| crystal | system | theory | remark | result |
|---|---|---|---|---|
| freestanding Hf0.5Zr0.5O2 membrane with (112) faces and 8 cation layers, derived from the tetragonal P42/nmc polymorph | indexed on a 3.6 × 3.6 × 5.2 Å cell, Hf and Zr in alternate planes, with 5 H2O taken up on each face per 37 Å² cell | one-shot HSE06 on r2SCAN+rVV10 orbitals and geometries | this method missed its lab check; it may have no barrier to the lower form; some molecules are loosely bound and turn easily; sensitive to the arrangement of H; only metastable; the k-mesh can miss a band edge | ionization energy from the bulk VBM at the surface with the higher vacuum level 7.15 eV; IE from the bulk valence band edge (lower-E_vac face) 6.70 eV |
| a free-standing (11-20) film of 10 cation layers cut from wurtzite (P63mc) ZnO | with 1 × (O replaced by 2 Cl) on each face per 29 Å² cell | one-shot HSE06 on r2SCAN+rVV10 orbitals and geometries | not checked against measurements; the k-mesh can miss a band edge | ionisation energy I (mean of top and bottom faces) 7.55 eV; χ (mean of both faces) 4.71 eV; computed bandgap (counting any surface states) 2.84 eV |
| freestanding HfO2 membrane with (112) faces and 8 cation layers, derived from the tetragonal P42/nmc polymorph | indexed on a 3.6 × 3.6 × 5.2 Å cell, at +3% biaxial strain, bare | one-shot HSE06 on r2SCAN+rVV10 orbitals and geometries | this method missed its lab check; it may have no barrier to the lower form; only metastable; the k-mesh can miss a band edge | ionisation energy from the bulk band edge (mean of both faces) 7.01 eV |
| free-standing (001) slab of polar orthorhombic (Pca21) ZrO2 with 6 cation layers | polar axis c, 1×2 cell, with 2 × (OH⁻ added on the positive face and H⁺ added on the negative face), doped with 2 In for Zr and 1 O vacancy per 53 Å² cell, dopants in the outermost cation layer at the polarization's positive face | r2SCAN+rVV10 | not checked against measurements; includes a lasting rearrangement of the host; sensitive to the arrangement of H; the k-mesh can miss a band edge | ionisation energy EI on the P+ side 7.39 eV; ionisation energy I of the surface with negative bound charge 5.75 eV; electron affinity of the positive polar surface 4.00 eV; electron affinity of the negative polar surface 2.37 eV; computed bandgap (counting any surface states) 3.39 eV |
| vacuum-separated ZrO2 (101) slab containing 8 cation layers and constructed from the monoclinic structure (space group P21/c) | with 3 H2O taken up on each face per 42 Å² cell | r2SCAN+rVV10 | not checked against measurements; sensitive to the arrangement of H; the k-mesh can miss a band edge | ionisation energy I (mean of top and bottom faces) 6.24 eV; χ (mean of both faces) 1.71 eV; computed bandgap (counting any surface states) 4.53 eV |
| a free-standing (100) film of 6 cation layers cut from β (C2/m) Ga2O3 | indexed on a 12.2 × 3.0 × 5.8 Å cell, 2×1 cell, bare, doped with 1 Si for Ga and 1 N for O per 35 Å² cell, dopants in the middle layers | r2SCAN+rVV10 | not checked against measurements; the k-mesh can miss a band edge | ionisation energy on the higher-vacuum-level side 7.20 eV; ionization energy of the surface with the lower vacuum level 6.51 eV; χ (face with higher E_vac) 4.99 eV; electron affinity (E_vac − EC), lower-E_vac surface 4.30 eV; computed bandgap (counting any surface states) 2.21 eV |
| a free-standing (10-10) film of 4 cation layers cut from hexagonal (P-3m1) La2O3 | indexed on a 3.9 × 3.9 × 6.1 Å cell, 2×1 cell, with 5 H2O taken up on each face per 48 Å² cell | one-shot HSE06 on r2SCAN+rVV10 orbitals and geometries | not checked against measurements; sensitive to the arrangement of H; the k-mesh can miss a band edge | ionisation energy I (mean of top and bottom faces) 6.21 eV; χ (mean of both faces) 1.12 eV; computed bandgap (counting any surface states) 5.09 eV |
| 7-cation-layer α-Al2O3(0001) slab (corundum, R-3c) in vacuum | indexed on a 4.8 × 4.8 × 13.0 Å cell, 2×2 cell, bare, doped with 1 In for Al per 78 Å² cell, dopants in the middle layers | one-shot HSE06 on r2SCAN+rVV10 orbitals and geometries | not checked against measurements; the k-mesh can miss a band edge | ionisation energy on the higher-vacuum-level side 7.48 eV; ionization energy of the surface with the lower vacuum level 7.26 eV; χ (face with higher E_vac) 1.40 eV; electron affinity (E_vac − EC), lower-E_vac surface 1.18 eV; computed bandgap (counting any surface states) 6.08 eV |
| vacuum-separated ZrO2 (001) slab containing 6 cation layers and constructed from the monoclinic structure (space group P21/c) | 2×1 cell, bare, doped with 2 Sm for Zr and 1 O vacancy per 54 Å² cell, dopants in the middle layers | one-shot HSE06 on r2SCAN+rVV10 orbitals and geometries | not checked against measurements; the doped film is only metastable; the k-mesh can miss a band edge; 4f levels left out | ionisation energy on the higher-vacuum-level side 8.89 eV; ionization energy of the surface with the lower vacuum level 8.31 eV; χ (face with higher E_vac) 4.08 eV; electron affinity (E_vac − EC), lower-E_vac surface 3.50 eV; computed bandgap (counting any surface states) 4.81 eV |
| a free-standing (001) film of 6 cation layers cut from antipolar orthorhombic (Pbca) ZrO2 | indexed on a 10.1 × 5.3 × 5.1 Å cell, bare, doped with 2 Gd for Zr and 1 O vacancy per 53 Å² cell, dopants in the middle layers | r2SCAN+rVV10 | not checked against measurements; the doped film is only metastable; the k-mesh can miss a band edge; 4f levels left out | ionisation energy on the higher-vacuum-level side 6.95 eV; ionization energy of the surface with the lower vacuum level 6.53 eV; χ (face with higher E_vac) 3.09 eV; electron affinity (E_vac − EC), lower-E_vac surface 2.67 eV; computed bandgap (counting any surface states) 3.86 eV |